At the r2SCAN+rVV10 level, the etch step CF3I(g) → CF3 (on 1 O and 1 Ti) + I (on 1 Ti) (CF3I breaking its C-I bond) on bare (001) face of tetragonal-phase SrTiO₃, terminated by a TiO₂ plane (in-plane supercell area: 1.21 nm2) shows an I-C separation at the saddle point (bond broken in the reaction) of 2.63 angstrom and a lower bound on the imaginary frequency of the first-order saddle point of 322 cm^-1.
At the PBEsol ΔSCF on r2SCAN+rVV10 geometries level, an I atom (bonded to Si, and to Al of the surface) of intact adsorbed SiH2I2 on clean α-Al₂O₃(0001) (adsorbate coverage of 0.73 per nm²) (remark: its lab check passed, but had no case like this; at best metastable, as a reacted form is lower) shows a BE(I 3d5/2) relative to E_vac of the surface prior to adsorption (single-line experimental calibration) of 625.57 eV.
According to r2SCAN, the 10 non-hydroxyl O atoms (those within 4 Å of the defect) at interstitial H (charge +1; as a hydroxyl; nearest metals In at 2.5 Å, In at 2.6 Å, In at 2.9 Å, In at 3.1 Å and In at 3.3 Å) in glassy In₂O₃ (remark: not checked against measurements; a learned potential made the glass; the structure isn't a minimum in HSE06; without the cell's charged background, about 0.2 eV higher per unit of positive charge) has an initial-state contribution to the mean oxygen 1s binding-energy shift from the same atoms in the absence of the defect of 0.16 eV.
At the PBE0-D3(BJ)/SMD//B3LYP-D4 level, Hf-O bond breaking by F⁻(aq) in HfO₂ modeled as a Hf(OH)₃-OHf(OH)₃ cluster (no further explicit waters, etchant at 1 mol/L, an alternative to the lowest path found, a path on which the metal first binds the new group) (remark: this method missed its lab check; the metal has fewer neighbors than in many solids, so may react far more easily than its film; the metal may hold too few waters; with so few waters the separated reactants lie too high, so the etchant seems too reactive; ωB97M-V's barriers on metals are below measured ones; forms with a further bridge, which can be much lower, were left out) shows an effective activation Gibbs energy at 25 °C (maximum rise above the lowest preceding minimum, reactants included) of 103.8 kJ/mol.
According to B2GP-PLYP-D3(BJ)//ωB97X-D3(BJ), the gas-phase dissociative ionization e⁻ + InMe(NHtBu) → InMe + NHtBu⁺ (rearranged) + 2 e⁻ (remark: not checked against measurements) has a 0 K thermochemical limit for the reaction of 6.31 eV.
According to rev-vdW-DF2, conversion of surface-bound cyclo[C(CHCH)CHCHCHCH] to cyclo[C(CHC)CHCHCHCH] by O adatoms, with OH* as co-product, on Rh(111) (remark: not checked against measurements) has a surface reaction energy ΔE, each adsorbate in its own cell of 0.29 eV.
According to RPBE, palladium [Fm3̄m] ([110] tensile deformation with full transverse and shear relaxation) (remark: not checked against measurements) has an engineering strain corresponding to the ideal tensile strength of 10 %.
At the LC-ωPBE-D3(BJ)/SMD//B3LYP-D4 level, the aqueous cleavage of the Si-O bond of SiF2-O in the ring SiF2O(SiH2O)2 (a cluster model of strained SiO2) by water (helped by H3PO4) (associative pathway, 3 additional explicit waters, etchant concentration 1 mol/L) (remark: this method missed its lab check) shows an effective activation Gibbs energy at 25 °C (maximum rise above the lowest preceding minimum, reactants included) of 50.8 kJ/mol and a log10 of the reaction rate per bond in 1/s from the Eyring equation at 25 °C with 1 M etchant of 3.9.